compound  space group  case  functional  remark  specific surface energy [J m⁻²]
cubic cesium hexachlororuthenate(110) surface  #225  film thickness 7.2 Å  AM05  doubtful: it includes the strain energy of another functional's geometry  0.12
RuIrCuAl  P4mm  (110) surface, 10.1 Å film  HSE06  doubtful: it includes the strain energy of another functional's geometry  2.17
hexagonal MgHf₄InN₂(11-20) surface  #187  film thickness 4.8 Å  PET-OMat-S (machine-learned potential)  -  1.64
hexagonal La₂Rh₃Ge(10-10) surface  #194  film thickness 9.7 Å  HISS  doubtful: it includes the strain energy of another functional's geometry  1.18
cubic Rb₂MgCdF₆(110) surface  #225  film thickness 6.0 Å  PBEsol  -  0.78
rhombohedral Fe₃Ga₂(10-11) surface  #166  film thickness 13.5 Å  PBEsol  -  1.99
tetragonal Ta₈W(100) surface  #139  film thickness 14.7 Å  r²SCAN  -  2.68
tetragonal MgNb₂Ir₃(110) surface  #123  film thickness 4.1 Å  PET-OMAD-S (machine-learned potential)  -  2.28
monoclinic Cd₄HgTe₅(010) surface  #8  film thickness 6.9 Å  PET-OMat-S (machine-learned potential)  -  0.19
hexagonal tantalum digermanide(0001) surface  #180  film thickness 4.5 Å  r²SCAN  -  1.70
monoclinic La₂NiAu₂(010) surface  #12  film thickness 4.0 Å  HSE06  doubtful: it includes the strain energy of another functional's geometry  1.00
orthorhombic In₂MnTeO₈(100) surface  #65  film thickness 9.9 Å  PET-OMat-S (machine-learned potential)  -  1.36
cubic K₂NaIrH₆(110) surface  #225  film thickness 8.5 Å  r²SCAN  -  0.52
tetragonal InGa₄As₂Sb₃(100) surface  #119  film thickness 8.5 Å  MACE-MPA-0 (machine-learned potential)  -  0.43
SrMgSi  Pnma  (100) surface, 15.5 Å film  CHGNet 0.3.0+D3(BJ) (machine-learned potential)  -  0.83
tetragonal RuPt₅Pd₄(110) surface  #123  film thickness 5.8 Å  HSE12s  doubtful: it includes the strain energy of another functional's geometry  1.89
Au2Sn2Sb  Cmc21  (010) surface, 6.3 Å film  r²SCAN  -  0.52
monoclinic Cd₃HgS₃Se(010) surface  #8  film thickness 10.4 Å  vdW-DF2  doubtful: it includes the strain energy of another functional's geometry  0.34
Sr2Pt2Al3  C2/m  (001) surface, 6.5 Å film  r2SCAN+SOC  doubtful: it includes the strain energy of another functional's geometry  1.18
monoclinic La₃PSe₂(010) surface  #12  film thickness 6.4 Å  HSE06  doubtful: it includes the strain energy of another functional's geometry  1.21
Nb2WMo3  Cmmm  (010) surface, 6.7 Å film  PBEsol  -  3.21
orthorhombic Ba₆Au₂Al(100) surface  #69  film thickness 11.4 Å  PBEsol  -  0.42
tetragonal In₂PBi(110) surface  #122  film thickness 4.5 Å  HISS+SOC  doubtful: it includes the strain energy of another functional's geometry  0.38
hexagonal Fe₂Mo(10-10) surface  #194  film thickness 4.0 Å  PBEsol  -  3.38